Formula; Case; Functional; Remark; log10 of the backward rate constant in s⁻¹, including ZPE correction, at 125 °C; log10 of the backward rate constant in s⁻¹, including ZPE correction, at 400 °C
near-interfacial Ge DB with three back bonds to Si in a stack of SiO2 on strain-relaxed (001) Si0.75Ge0.25; 0.5 Å into the Si0.75Ge0.25 from interface 2, total charge 0, reaction: Ge• + H2O → Ge-OH + H; HISS + transition-state theory with a kT/h prefactor; "one path at one site in one model; the released atom ends up bonded, not free; an end point may not be fully relaxed; not checked against measurements"; 2.9; 7.2